| Compound | Space group | Case | Theory | Result | measured |
|---|---|---|---|---|---|
| GaSe (gallium selenide) | - | 2D slab | DFT (PBE) | unit-cell parameter a 3.813 Å; average nearest-neighbour interatomic distance 2.482 Å; vertical distance between the top and bottom atoms 4.821 Å | - |
| Pt3PdZn4 | Pmm2 | +1.5% biaxial strain in the (001) plane | DFT (PBEsol) | unit-cell parameter a 3.878 Å; b-axis lattice constant 4.009 Å; cell parameter along the c axis 7.326 Å; ρ_calc 13.90 g/cm3; average nearest-neighbour interatomic distance 2.608 Å; d_min(Pd–first shell) 2.591 Å | - |
| Cs4BiTaCl12 (cesium bismuth tantalum chloride) | R-3m | (0001) in-plane biaxial strain of +0.5% | DFT (PBE) | unit-cell parameter a 7.811 Å; ρ_calc 3.305 g/cm3; average nearest-neighbour interatomic distance 2.771 Å; d_min(Ta–first shell) 2.375 Å; largest Ta–ligand distance in the first coordination shell 2.375 Å; strain perpendicular to the (0001) plane -0.403 % | - |
| CaCl2 | P42/mnm | - | DFT (r2SCAN) | unit-cell parameter a 6.406 Å; cell parameter along the c axis 4.170 Å; ρ_calc 2.154 g/cm3; average nearest-neighbour interatomic distance 2.744 Å; d_min(Cl–first shell) 2.744 Å; largest Cl–ligand distance in the first coordination shell 2.745 Å | CaCl2 (hydrophilite, Pnnm): density 2.152 g/cm³ (288 K) |
| HfZrNb3CN4 | Imm2 | (001) in-plane biaxial strain of -2% | DFT (PBE) | unit-cell parameter a 3.116 Å; b-axis lattice constant 4.374 Å; cell parameter along the c axis 16.39 Å; ρ_calc 9.164 g/cm3; average nearest-neighbour interatomic distance 2.190 Å; d_min(C–first shell) 2.187 Å | - |
| TaNbN2 (tantalum niobium nitride) | Imm2 | - | DFT (PBE) | unit-cell parameter a 2.955 Å; b-axis lattice constant 5.780 Å; cell parameter along the c axis 5.117 Å; ρ_calc 11.47 g/cm3; average nearest-neighbour interatomic distance 2.233 Å | - |
| BaTiSe2H2 | Pmm2 | - | DFT (PBE) | unit-cell parameter a 3.700 Å; b-axis lattice constant 3.881 Å; cell parameter along the c axis 7.183 Å; ρ_calc 5.557 g/cm3; average nearest-neighbour interatomic distance 2.254 Å | - |
| Nb7Ni6B8 | P6/m | - | DFT (PBE) | unit-cell parameter a 8.943 Å; cell parameter along the c axis 3.327 Å | - |